First-principles data

We ran r2SCAN with spin–orbit coupling on hole carriers in Li3TaO4 (P2/c, No. 13) (remark: The holes are so heavy that they may hop rather than move in bands, which the calculation assumes) and found that its thermopower at 600 K for a doping level of 1e+18 cm⁻³ is 824 uV/K, its thermopower at 600 K for a doping level of 1e+19 cm⁻³ is 626 uV/K, its thermopower at 600 K for a doping level of 1e+20 cm⁻³ is 429 uV/K and its thermopower at 600 K for a doping level of 1e+21 cm⁻³ is 240 uV/K.

When hole carriers in Sr(BH4)2 (Pbcn, No. 60) is calculated with HSE06 with spin–orbit coupling, the thermopower at 600 K for a doping level of 1e+18 cm⁻³ is 682 uV/K, the thermopower at 600 K for a doping level of 1e+19 cm⁻³ is 485 uV/K, the thermopower at 600 K for a doping level of 1e+20 cm⁻³ is 294 uV/K and the thermopower at 600 K for a doping level of 1e+21 cm⁻³ is 134 uV/K.

We ran HSE06 with spin–orbit coupling on holes in As2Se2S (C2/m) and found that its thermopower at 600 K for a doping level of 1e+18 cm⁻³ is 641 uV/K, its thermopower at 600 K for a doping level of 1e+19 cm⁻³ is 444 uV/K, its thermopower at 600 K for a doping level of 1e+20 cm⁻³ is 254 uV/K and its thermopower at 600 K for a doping level of 1e+21 cm⁻³ is 90 uV/K.

When electrons in SrZrWO6 (P-31c) is calculated with HSE06 with spin–orbit coupling (remark: The electrons are so heavy that they may hop rather than move in bands, which the calculation assumes), the thermopower at 600 K for a doping level of 1e+18 cm⁻³ is -790 uV/K, the thermopower at 600 K for a doping level of 1e+19 cm⁻³ is -592 uV/K, the thermopower at 600 K for a doping level of 1e+20 cm⁻³ is -394 uV/K and the thermopower at 600 K for a doping level of 1e+21 cm⁻³ is -201 uV/K.

We ran r2SCAN with spin–orbit coupling on hole carriers in BaCaSi (P4/nmm, No. 129) (remark: The undoped crystal's own electrons and holes change the coefficient by 10 μV/K or more up to 10¹⁸ per cm³ at 300 K, up to 10²⁰ at 600 K and up to 10²⁰ at 900 K, and the second set's often at heavier doping and lower temperature too. Those values, of which some even have their sign reversed, hang on the gap, and on giving electrons and holes the same relaxation time. r2SCAN usually makes a gap too narrow. HSE06 gives these bands a gap of 0.44 eV) and found that its thermopower at 600 K for a doping level of 1e+18 cm⁻³ is -128 uV/K, its thermopower at 600 K for a doping level of 1e+19 cm⁻³ is 60 uV/K, its thermopower at 600 K for a doping level of 1e+20 cm⁻³ is 258 uV/K and its thermopower at 600 K for a doping level of 1e+21 cm⁻³ is 118 uV/K.

When conduction electrons in skutterudite CoAs3 is calculated with r2SCAN with spin–orbit coupling (remark: The undoped crystal's own electrons and holes change the coefficient by 10 μV/K or more up to 10¹⁹ per cm³ at 300 K, up to 10²⁰ at 600 K and up to 10²⁰ at 900 K, and the second set's often at heavier doping and lower temperature too. Those values, of which some even have their sign reversed, hang on the gap, and on giving electrons and holes the same relaxation time. r2SCAN usually makes a gap too narrow. HSE06 gives these bands a gap of 0.58 eV), the thermopower at 600 K for a doping level of 1e+18 cm⁻³ is 90 uV/K, the thermopower at 600 K for a doping level of 1e+19 cm⁻³ is -45 uV/K, the thermopower at 600 K for a doping level of 1e+20 cm⁻³ is -331 uV/K and the thermopower at 600 K for a doping level of 1e+21 cm⁻³ is -164 uV/K.

When conduction electrons in Sr2PO3N (Pnma, No. 62) is calculated with HSE06 with spin–orbit coupling, the thermopower at 600 K for a doping level of 1e+18 cm⁻³ is -489 uV/K, the thermopower at 600 K for a doping level of 1e+19 cm⁻³ is -293 uV/K and the thermopower at 600 K for a doping level of 1e+20 cm⁻³ is -121 uV/K.

We ran r2SCAN with spin–orbit coupling on hole carriers in BaCaAs2 (P-62m, No. 189) (remark: The undoped crystal's own electrons and holes change the coefficient by 10 μV/K or more up to 10¹⁹ per cm³ at 300 K, up to 10²⁰ at 600 K and up to 10²⁰ at 900 K, and the second set's often at heavier doping and lower temperature too. Those values, of which some even have their sign reversed, hang on the gap, and on giving electrons and holes the same relaxation time. r2SCAN usually makes a gap too narrow. HSE06 gives these bands a gap of 0.46 eV) and found that its thermopower at 600 K for a doping level of 1e+18 cm⁻³ is -181 uV/K, its thermopower at 600 K for a doping level of 1e+19 cm⁻³ is -97 uV/K, its thermopower at 600 K for a doping level of 1e+20 cm⁻³ is 160 uV/K and its thermopower at 600 K for a doping level of 1e+21 cm⁻³ is 77 uV/K.